Calculated properties

Crystal & Space group & Functional & G-modulus [GPa] & Tensile modulus [GPa] \\
\hline
rutile-type RhO$_2$ & - & DFT-r2SCAN & 88 & 236 \\
hexagonal ordered Sc$_{1.5}$Ga$_{0.5}$N & P6$_3$/mmc, #194 & r²SCAN+rVV10 & 103 & 249 \\
Pt11ZnGe24 & P2/m & DFT-r2SCAN & 58 & 149 \\
Hf6Al2N & Fm-3m & DFT-r2SCAN & 49 & 132 \\
D019 Ni$_3$Sn & - & DFT-PBEsol & 76 & 202 \\
N3SeS4Cl5 & P21/c & r²SCAN+rVV10 & 6 & 17 \\
rhombohedral manganese palladium indium antimonide Mn$_5$Pd$_{10}$In$_4$Sb & R$\bar{3}$m, #166 & DFT-r2SCAN & 32 & 88 \\
Rb5As2Br2 & Cmce & r²SCAN+rVV10 & 8 & 20 \\
monoclinic chromium telluride CrTe$_5$ & P2/m, #10 & DFT-r2SCAN & 14 & 37 \\
monoclinic lanthanum palladium silicide LaPd$_3$Si$_2$ & C2/m, #12 & DFT-r2SCAN & 52 & 137 \\
Ag8Ta(BC4N4)7(CN)4 & R3 & DFT-r2SCAN & 3 & 8 \\
orthorhombic LaNi$_4$Rh intermetallic & Cmmm, #65 & DFT-r2SCAN & 64 & 167 \\
SrBi2O6 & P-31m & DFT-r2SCAN & 38 & 98 \\
cubic gadolinium indium oxide Gd$_3$In$_5$O$_{12}$ & Ia$\bar{3}$d, #230 & DFT-r2SCAN & 57 & 150 \\
cubic Ho$_4$RhGa$_{12}$ intermetallic & Im$\bar{3}$m, #229 & DFT-r2SCAN & 59 & 146 \\
CaZrV2O8 & I-4m2 & r²SCAN+rVV10 & 57 & 153 \\
MnAg20Au15 & Pmm2 & DFT-r2SCAN & 28 & 77 \\
hexagonal LaIr intermetallic & P6$_3$/mmc, #194 & DFT-r2SCAN & 31 & 84 \\
double perovskite Ba$_2$MgMoO$_6$ & - & r²SCAN+rVV10 & 86 & 213 \\
monoclinic MgTeO$_4$ & P2$_1$/c, #14 & r²SCAN+rVV10 & 98 & 242 \\
rhombohedral lanthanum neodymium hafnium oxide La$_3$NdHf$_4$O$_{14}$ & R$\bar{3}$m, #166 & DFT-r2SCAN & 96 & 244 \\
beta-KBiS$_2$ & - & DFT-r2SCAN & 26 & 64 \\
Cu3GaTe4 & I-42m & r²SCAN+rVV10 & 15 & 41 \\
tetragonal nickel indium telluride Ni$_6$InTe$_2$ & I4mm, #107 & DFT-PBEsol & 52 & 137 \\